With DD-PBE0 on HSE06 geometries, we obtain for lanthanum on the zirconium site (La_Zr) in ZrSiO₄ in No. 141 (charge 0, spin 1/2, about C1 symmetry, nucleus: Si with 4 O at 1.59 to 1.65 Å, 1.65 Å from the atom with the most spin) (remark: the defect's images may have set the spin's place) a N↑ − N↓ in the atom's Voronoi cell of -0.008 electrons.

With harmonic transition-state theory on optB88-vdW//rev-vdW-DF2, we obtain for SiH₃N(CH₃)₂* → SiH₂N(CH₃)₂* + H* on Co/Si-terminated CoSi(100) with 3.2 Me-amd per nm² (1.56 nm² cell, Me-amd: N,N'-dimethylacetamidinate) (remark: the same calculation in rev-vdW-DF2 missed its lab check on clean surfaces' barriers; it may split as it lands; the layer has a lower arrangement that the search missed; may be too fast, as any rise to the separated fragments isn't counted) a log10(kf/s⁻¹) at 200 °C of 11.6, a log10(kf/s⁻¹) at 300 °C of 11.9 and a log10(kf/s⁻¹) at 400 °C of 12.1.

With r2SCAN+rVV10//rev-vdW-DF2, we obtain for Al(N(CH3)2)(acac) adsorbed on Al/Cu-terminated θ-CuAl2(101) (acac: acetylacetonate) (remark: the same calculation in rev-vdW-DF2 missed its lab check) an E_form (ref. Al(s), CH₄(g), H₂O(g), NH₃(g), H₂(g)) of 4.10 eV.

Calculations on one Ne atom in amorphous La2Si2O7 (at one cell's lowest site, centred 2.91 Å from the nearest atom of the undisturbed glass, closest contact Ne to O 2.92 Å, at rest) with r2SCAN+rVV10 (remark: a learned potential made the glass; a structure isn't fully relaxed) yield a highest harmonic vibrational wavenumber of the guest in the rigid glass of 100 cm-1, an ω_harm of the guest (2nd highest mode, fixed host) of 90 cm-1 and an ω_harm of the guest (3rd highest mode, fixed host) of 60 cm-1.